DFT results

r2SCAN+U run on cubic rubidium nickel trifluoride (space group Pm-3m, cubic) finished: calculated least direct gap = 5.05 eV